Computed values

Q: What does GGA-PBEsol give for LaNbO4 (P-4m2)?
A: The hole eff. mass (directional harmonic avg.) is 7.150 m_0.